First-principles data

Task: estimate the r²SCAN on HSE06 geometries result for Ni replacing B (NiB) in cubic BN (charge +1, spin 1, about Cs symmetry).
Answer: N↑ − N↓ summed over all B atoms 0.04 electrons, N↑ − N↓ summed over all N atoms 0.76 electrons and N↑ − N↓ summed over all Ni atoms 1.21 electrons

Q: What does DD-PBE0 on HSE06 geometries give for the B-Na pair (BMg–NaMg) in rock salt MgO (charge -1, spin 1/2, about Cs symmetry)?
A: The N↑ − N↓ summed over all B atoms is 0.66 electrons, the N↑ − N↓ summed over all Mg atoms is 0.05 electrons, the N↑ − N↓ summed over all Na atoms is 0.00 electrons and the N↑ − N↓ summed over all O atoms is 0.28 electrons.